{"formula": "Si₂HCl₅", "sg": "No. 14", "xc": "r2SCAN+D3(BJ)", "formation energy per atom [eV/atom]": -1.14}